Computed values

When AgAlP2S6 (Fdd2) is calculated with r2SCAN+rVV10, the magnetic moment is 0.00 μB per atom.

When DyRu2B (Pnma) is calculated with DFT-r2SCAN (remark: 4f moments left out), the magnetic moment is 0.00 μB per atom.

We ran DFT-r2SCAN on Sc5Ge2 (C2/c) (remark: the magnetic order is undecided) and found that its magnetic moment is 0.00 μB per atom.

When Mn3CoSi4 (R3) is calculated with r2SCAN+rVV10, the magnetic moment is 0.78 μB per atom.

We ran DFT-PBEsol on ScTi2N3 (P-3m1) and found that its magnetic moment is 0.00 μB per atom.

When BaCdGeTe4 (Ama2) is calculated with DFT-r2SCAN, the magnetic moment is 0.00 μB per atom.

We ran r2SCAN+rVV10 on potassium wolframate (K2WO4) (Pnma) and found that its magnetic moment is 0.00 μB per atom.

When double perovskite Sr2NiTeO6 (C2/m) is calculated with DFT-HSE06, the magnetic moment is 0.00 μB per atom.

We ran r2SCAN+rVV10 on Tl2GeTe5 (P4/mbm) and found that its magnetic moment is 0.00 μB per atom.

We ran DFT-r2SCAN on Y2MgRh2 (P4/mbm) and found that its magnetic moment is 0.00 μB per atom.

We ran DFT-r2SCAN on MgGa2GeN4 (I-42m) and found that its magnetic moment is 0.00 μB per atom.

We ran r2SCAN+rVV10 on Li2B2Se5 (C2/c) and found that its magnetic moment is 0.00 μB per atom.

We ran HSE06+D3 on BiScTe3 (R3m) and found that its magnetic moment is 0.00 μB per atom.

When Ni7Si3 (C2/m) is calculated with r2SCAN+rVV10, the magnetic moment is 0.00 μB per atom.

When LiCa4B3N6 (Im-3m) is calculated with DFT-r2SCAN, the magnetic moment is 0.00 μB per atom.

We ran DFT-r2SCAN on Ta3Ga2N (P4_132) and found that its magnetic moment is 0.00 μB per atom.